{"compound": "AuSb2S2", "space_group": "P-1, no. 2", "system": "Zn_{Au} center, 1 out of 6", "method": "DFT-LDA", "density of states within about 0.4 eV of the Fermi level [states/eV per atom]": 0.262}
{"compound": "Ta4Nb5W", "space_group": "Amm2, no. 38", "method": "HSE", "density of states within about 0.4 eV of the Fermi level [states/eV per atom]": 1.051, "energy of mixing from Ta2W3 and Ta2Nb3 in the I4/mmm structure [meV/atom]": 6.507}
{"compound": "Nb3Ru", "space_group": "Fm-3m", "system": "neutral C interstitial, 32-atom cell", "method": "HSE", "density of states within about 0.4 eV of the Fermi level [states/eV per atom]": 0.483}
{"compound": "Ca4GeP", "space_group": "P4/mmm, no. 123", "system": "Cd_{Ca} center, 1 out of 16", "method": "HSE", "density of states within about 0.4 eV of the Fermi level [states/eV per atom]": 0.362}
{"compound": "Ca5Mg4Al", "space_group": "P4/mmm, no. 123", "system": "Ca_{Al} (q = 0) center, supercell of 40 atoms", "method": "r2SCAN+D3(BJ)", "density of states within about 0.4 eV of the Fermi level [states/eV per atom]": 0.710}
{"compound": "PdAu7", "space_group": "Fm-3m, no. 225", "system": "Ag_{Au} center (next to 12 Au), x_Ag = 14.3%", "method": "r²SCAN", "density of states within about 0.4 eV of the Fermi level [states/eV per atom]": 0.295}
{"compound": "Ag2Al", "space_group": "Cm, no. 8", "method": "HSE", "density of states within about 0.4 eV of the Fermi level [states/eV per atom]": 0.235}
{"compound": "MgZr6Bi2", "space_group": "P31m", "system": "neutral Mg interstitial, 27-atom cell", "method": "DFT-LDA", "density of states within about 0.4 eV of the Fermi level [states/eV per atom]": 0.832}
{"compound": "CaRh2P2", "space_group": "I4/mmm", "system": "As substituting for P, 25% As", "method": "GGA-PBEsol", "density of states within about 0.4 eV of the Fermi level [states/eV per atom]": 0.553}
{"compound": "SrCa8Pd6", "space_group": "R-3, no. 148", "method": "GGA-PBEsol", "density of states within about 0.4 eV of the Fermi level [states/eV per atom]": 0.451, "shear modulus (Hill average) [GPa]": 18.87, "Young's modulus (Hill average) [GPa]": 49.49, "elastic constant C11 [GPa]": 66.03, "elastic constant C12 [GPa]": 31.71, "elastic constant C13 [GPa]": 32.88}
{"compound": "Zr3MnIn6", "space_group": "Pm", "method": "r²SCAN", "density of states within about 0.4 eV of the Fermi level [states/eV per atom]": 0.469, "spin polarisation near the Fermi level [%]": -11.66, "largest spin moment on one atom [μB]": 4.084, "energy of mixing from Mn2In3 and Zr2In3 in the P4/m structure [meV/atom]": -0.620}
{"compound": "Y2Ni4AuAs3", "space_group": "P-4m2", "system": "neutral Y vacancy, 30-atom cell", "method": "DFT-LDA", "density of states within about 0.4 eV of the Fermi level [states/eV per atom]": 0.638}
{"compound": "Co3CuAl4", "space_group": "P4/mmm", "system": "Cd substituting for Al (13-fold site), 1 in 16", "method": "GGA-PBEsol", "density of states within about 0.4 eV of the Fermi level [states/eV per atom]": 0.412}
{"compound": "WPtAl", "space_group": "I-4m2, no. 119", "system": "C_{i} (q = 0) center, supercell of 24 atoms", "method": "WC", "density of states within about 0.4 eV of the Fermi level [states/eV per atom]": 0.508}
{"compound": "SrPd2P4", "space_group": "I4/mmm, no. 139", "method": "HSE", "density of states within about 0.4 eV of the Fermi level [states/eV per atom]": 0.119, "shear modulus (Hill average) [GPa]": 41.12, "Young's modulus (Hill average) [GPa]": 108.4, "elastic constant C11 [GPa]": 197.4, "elastic constant C12 [GPa]": 39.46, "elastic constant C13 [GPa]": 63.57}
{"compound": "Sc6CuTeSe", "space_group": "P-6, no. 174", "method": "LAK", "density of states within about 0.4 eV of the Fermi level [states/eV per atom]": 0.919}